Calculations on the reaction MgCp2 → Mg(C5H5)* + C5H5* (dissociative adsorption) on bare Si(100), with buckled dimers (p(2×2)) (1.18 nm² cell) with HSE06-D3(BJ)//r2SCAN+rVV10 (remark: not checked against measurements) yield a reactant adsorption energy (negative if bound) of -1.27 eV, an energy of the product relative to the separated reactants of -1.78 eV and an energy change from the separated reactants to the product, at the best site located of -2.30 eV.